Computed values

| Formula | Case | Functional | Remark | Result |
|---|---|---|---|---|
| InGaZnO₄ in the amorphous state | O atom (bonded to 2 Ga and 1 Zn; 3.04 Å from the defect) at an O vacancy holding two H (charge +2; as one H on metal and a hydroxyl; the missing O was bonded to 3 In and 1 Zn; nearest metals In at 2.0 Å, In at 2.3 Å, In at 2.4 Å, Zn at 2.4 Å and Zn at 3.0 Å) | HSE06 on r2SCAN geometries | such values missed their lab check; a learned potential made the glass | electric quadrupole coupling constant C_Q of the O-17 nucleus 4.52 MHz |
| non-crystalline In–Ga–Zn oxide with [In]:[Ga]:[Zn] = 1:1:4 | O atom (bonded to 2 Ga and 2 Zn; to 2 Ga and 1 Zn without the defect; 3.41 Å from the defect) at an O vacancy holding two H (charge 0; as two H on metals; the missing O was bonded to 2 Ga and 1 Zn; nearest metals Zn at 1.9 Å, Ga at 1.9 Å, Ga at 2.1 Å, Ga at 3.0 Å and Ga at 3.1 Å) | LAK on r2SCAN geometries | such values missed their lab check; a learned potential made the glass; includes a lasting rearrangement of the glass | electric quadrupole coupling constant C_Q of the O-17 nucleus -3.30 MHz |
| non-crystalline In–Ga–Zn oxide with [In]:[Ga]:[Zn] = 10:1:1 | O atom (bonded to 3 In and 1 Zn; 2.82 Å from the defect) at interstitial H (charge -1; as a hydroxyl; nearest metals Zn at 2.3 Å, Ga at 2.4 Å, In at 2.6 Å, In at 2.6 Å and In at 2.9 Å) | LAK on r2SCAN geometries | such values missed their lab check; a learned potential made the glass; it may ionize in a larger cell; metals trap two of the electrons, and in HSE06 such forms are almost never as stable as charge +1; includes a lasting rearrangement of the glass | electric quadrupole coupling constant C_Q of the O-17 nucleus 2.36 MHz |
| amorphous In-Ga oxide (In:Ga = 3:1) | O atom (bonded to 4 In; 3.49 Å from the defect) at interstitial H (charge -1; as H on metal; nearest metals In at 1.9 Å, In at 2.0 Å, Ga at 2.8 Å, Ga at 3.2 Å and In at 3.4 Å) | LAK on r2SCAN geometries | such values missed their lab check; a learned potential made the glass; usually not the lowest form at this charge | electric quadrupole coupling constant C_Q of the O-17 nucleus 1.53 MHz |
| non-crystalline In–Ga–Zn oxide with [In]:[Ga]:[Zn] = 3:1:2 | O atom (bonded to 2 In and 1 Ga at 1.85 to 2.20 Å), defect-free, quenched sample 3 | LAK on r2SCAN geometries | such values missed their lab check; a learned potential made the glass | electric quadrupole coupling constant C_Q of the O-17 nucleus 4.61 MHz |
| non-crystalline In–Ga–Zn oxide with [In]:[Ga]:[Zn] = 1:2:1 | O atom (bonded to 1 Ga and 2 Zn; 3.15 Å from the defect) at interstitial H (charge -1; as a hydroxyl; nearest metals Ga at 2.4 Å, Zn at 2.5 Å, Zn at 2.5 Å, In at 2.6 Å and Ga at 2.8 Å) | LAK on r2SCAN geometries | such values missed their lab check; a learned potential made the glass; metals trap two of the electrons, and in HSE06 such forms are almost never as stable as charge +1 | electric quadrupole coupling constant C_Q of the O-17 nucleus 4.84 MHz |
| amorphous Ga2O3 | O atom (bonded to 3 Ga at 1.83 to 2.19 Å) (the higher in coupling of 2 such), defect-free, quenched sample 3 | LAK on r2SCAN geometries | such values missed their lab check; a learned potential made the glass | electric quadrupole coupling constant C_Q of the O-17 nucleus 4.72 MHz |
| non-crystalline In–Ga–Zn oxide with [In]:[Ga]:[Zn] = 1:1:2 | O atom (bonded to 1 In and 2 Zn at 1.92 to 2.11 Å), defect-free, quenched sample 4 | LAK on r2SCAN geometries | such values missed their lab check; a learned potential made the glass | electric quadrupole coupling constant C_Q of the O-17 nucleus -1.35 MHz |
| amorphous indium-zinc oxide (1:3 In:Zn) | O atom (bonded to 1 In and 3 Zn; to 4 Zn without the defect; 2.77 Å from the defect) at an O vacancy holding one H (charge +1; as H on metal; the missing O was bonded to 1 In and 3 Zn; nearest metals Zn at 1.7 Å, In at 2.1 Å, Zn at 2.2 Å, Zn at 2.5 Å and Zn at 3.1 Å) | r²SCAN | such values missed their lab check; a learned potential made the glass | electric quadrupole coupling constant C_Q of the O-17 nucleus 4.11 MHz; electric field gradient asymmetry parameter 0.15 |
| amorphous gallium-zinc oxide (1:5 Ga:Zn) | O atom (bonded to 2 Ga and 1 Zn; 3.69 Å from the defect) at an O vacancy holding two H (charge +2; as one H on metal and a hydroxyl; the missing O was bonded to 4 Zn; nearest metals Zn at 2.1 Å, Zn at 2.2 Å, Zn at 2.3 Å, Zn at 2.8 Å and Zn at 3.7 Å) | LAK on r2SCAN geometries | such values missed their lab check; a learned potential made the glass | electric quadrupole coupling constant C_Q of the O-17 nucleus 4.75 MHz |
| amorphous In-Ga-Zn oxide (In:Ga:Zn = 5:1:6) | O atom (bonded to 2 In and 2 Zn; 3.04 Å from the defect) at an O vacancy (charge 0; the missing O was bonded to 3 In; nearest metals In at 1.3 Å, In at 2.2 Å, In at 3.0 Å, Zn at 3.3 Å and In at 3.3 Å) | r²SCAN | such values missed their lab check; a learned potential made the glass; includes a lasting rearrangement of the glass | electric quadrupole coupling constant C_Q of the O-17 nucleus -1.73 MHz; electric field gradient asymmetry parameter 0.41 |
| non-crystalline In–Ga–Zn oxide with [In]:[Ga]:[Zn] = 3:1:1 | O atom (bonded to 2 In and 2 Ga; 2.71 Å from the defect) at an O vacancy holding one H (charge +1; as H on metal; the missing O was bonded to 3 In and 1 Ga; nearest metals Ga at 2.0 Å, In at 2.3 Å, In at 2.4 Å, In at 2.5 Å and In at 2.9 Å) | HSE06 on r2SCAN geometries | such values missed their lab check; a learned potential made the glass | electric quadrupole coupling constant C_Q of the O-17 nucleus 3.41 MHz |
| non-crystalline In–Ga–Zn oxide with [In]:[Ga]:[Zn] = 2:1:1 | O atom (bonded to 3 In and 1 Zn; 2.94 Å from the defect) at an O vacancy holding one H (charge -1; as H on metal; the missing O was bonded to 1 In, 1 Ga and 2 Zn; nearest metals In at 1.8 Å, Zn at 2.0 Å, Zn at 2.3 Å, Ga at 2.7 Å and Ga at 3.5 Å) | HSE06 on r2SCAN geometries | such values missed their lab check; a learned potential made the glass; it may ionize in a larger cell; metals trap two of the electrons, and in HSE06 such forms are almost never as stable as charge +1 | electric quadrupole coupling constant C_Q of the O-17 nucleus -2.34 MHz |
| amorphous indium-zinc oxide (1:1 In:Zn) | O atom (bonded to 2 In and 1 Zn; 2.69 Å from the defect) at interstitial H (charge -1; as H on metal; nearest metals Zn at 1.7 Å, Zn at 1.8 Å, In at 2.2 Å, Zn at 3.3 Å and Zn at 3.3 Å) | HSE06 on r2SCAN geometries | such values missed their lab check; a learned potential made the glass; usually not the lowest form at this charge; includes a lasting rearrangement of the glass | electric quadrupole coupling constant C_Q of the O-17 nucleus 4.97 MHz |
| non-crystalline In–Ga–Zn oxide with [In]:[Ga]:[Zn] = 4:1:1 | O atom (bonded to 2 In, 1 Ga and 1 Zn at 2.00 to 2.30 Å), defect-free, quenched sample 3 | r2SCAN with semicore states | such values missed their lab check; a learned potential made the glass | electric quadrupole coupling constant C_Q of the O-17 nucleus 1.67 MHz |
| non-crystalline In–Ga–Zn oxide with [In]:[Ga]:[Zn] = 1:3:2 | O atom (bonded to 1 In and 3 Zn; 3.08 Å from the defect) at an O vacancy holding two H (charge +2; as one H on metal and a hydroxyl; the missing O was bonded to 2 Ga and 1 Zn; nearest metals Ga at 1.7 Å, Zn at 1.9 Å, Ga at 2.5 Å, Ga at 3.1 Å and In at 3.5 Å) | HSE06 on r2SCAN geometries | such values missed their lab check; a learned potential made the glass | electric quadrupole coupling constant C_Q of the O-17 nucleus 2.03 MHz |
| non-crystalline In–Ga–Zn oxide with [In]:[Ga]:[Zn] = 1:3:6 | O atom (bonded to 1 In, 1 Ga and 2 Zn; 3.76 Å from the defect) at interstitial H (charge -1; as a hydroxyl; nearest metals Ga at 2.3 Å, Zn at 2.4 Å, Zn at 2.7 Å, Zn at 2.8 Å and In at 3.0 Å) | LAK on r2SCAN geometries | such values missed their lab check; a learned potential made the glass; metals trap two of the electrons, and in HSE06 such forms are almost never as stable as charge +1; the sign means little, as η is near 1 | electric quadrupole coupling constant C_Q of the O-17 nucleus 1.44 MHz |
| non-crystalline In–Ga–Zn oxide with [In]:[Ga]:[Zn] = 1:4:1 | O atom (bonded to 1 In and 2 Ga; 3.50 Å from the defect) at interstitial H (charge +1; as a hydroxyl; nearest metals Ga at 2.5 Å, Ga at 2.5 Å, Ga at 2.7 Å, Ga at 2.7 Å and Ga at 2.8 Å) | HSE06 on r2SCAN geometries | such values missed their lab check; a learned potential made the glass | electric quadrupole coupling constant C_Q of the O-17 nucleus 5.08 MHz |
| amorphous gallium-zinc oxide (1:1 Ga:Zn) | O atom (bonded to 2 Ga and 1 Zn at 1.85 to 1.94 Å), defect-free, quenched sample 1 | HSE06 on r2SCAN geometries | such values missed their lab check; a learned potential made the glass | electric quadrupole coupling constant C_Q of the O-17 nucleus 4.75 MHz |
| non-crystalline In–Ga–Zn oxide with [In]:[Ga]:[Zn] = 2:1:2 | O atom (bonded to 2 In and 1 Ga at 1.99 to 2.11 Å), defect-free, quenched sample 4 | HSE06 on r2SCAN geometries | such values missed their lab check; a learned potential made the glass | electric quadrupole coupling constant C_Q of the O-17 nucleus 6.15 MHz |
| amorphous indium-gallium oxide (1:1 In:Ga) | O atom (bonded to 1 In and 2 Ga at 1.84 to 2.08 Å), defect-free, quenched sample 4 | r2SCAN with semicore states | such values missed their lab check; a learned potential made the glass | electric quadrupole coupling constant C_Q of the O-17 nucleus 5.55 MHz |